We ran MACE-MPA-0 (machine-learned potential) on Al5As3Bi2 (#160) (remark: without LO-TO splitting) and found that its top zone-centre optical mode is 348 1/cm.
When TaNb2ZrS8 (#156) is calculated with vdW-DF-cx, the calculated Eg is 0.00 eV.
We ran HSE on CaLa2Ir (R3m) (at 2 GPa) and found that its volume is 35.4 Å³ per atom.
We ran vdW-DF2 on Rh (#194) (+2% (0001) biaxial strain, out-of-plane dimension fixed) and found that its D(E) averaged from about 0.2 eV below to about 0.2 eV above EF is 2.023 states/eV per atom, its avg. Fermi velocity vF is 3.206 10⁵ m/s, its strain-induced change in total energy is 15.55 meV per atom and its average in-plane stress (tensile positive) is 8.041 GPa.
We ran GGA-PBEsol on Y4HfZr3Sb4 (C2/m) and found that its bulk modulus K is 89 GPa.
We ran PBEsol+DMFT on AuPtRuV (#47) and found that its largest long-lived d-shell local moment in the paramagnetic state is 0.737 Bohr magnetons, its maximum short-time (τ = 0) d-shell moment is 2.003 Bohr magnetons and its quasiparticle mass enhancement is 1.536.
We ran GGA-PBEsol on Ru2WNbTa2 (#65) (remark: without LO-TO splitting) and found that its top zone-centre optical mode is 241 1/cm.
We ran HSE on AgCu2Mo (#123) (in the MoPt2Ag lattice) and found that its D(E) averaged from about 0.2 eV below to about 0.2 eV above EF is 0.424 states/eV per atom and its avg. Fermi velocity vF is 4.655 10⁵ m/s.
When InSrClBr2 (#11) is calculated with vdW-DF3-opt1, the volume is 32.3 Å³ per atom.
We ran HSE on RuTa5 (#12) (uniaxial strain ε = -3% along [010]) and found that its D(E) averaged from about 0.2 eV below to about 0.2 eV above EF is 0.595 states/eV per atom, its strain-induced change in total energy is 11.52 meV per atom and its uniaxial stress (tension positive) is -6.816 GPa.
We ran HSE on Al2ZnO4 spinel and found that its a is 8.081 Å, its theoretical density is 4.616 g/cm³, its mean distance to the closest neighbouring atom is 1.917 Å, its shortest Al–neighbor distance in the first coordination shell is 1.912 Å and its longest Al bond length in the first coordination shell is 1.912 Å. As measured, Al2ZnO4 (Fd-3m) has a = 8.085 Å (gahnite, spinel, 299 K, X-ray diffraction) and a density of 4.62 g/cm³ (gahnite).
When Al3Cu2Rh (#123) is calculated with r²SCAN-L, the D(E) averaged from about 0.2 eV below to about 0.2 eV above EF is 0.353 states/eV per atom.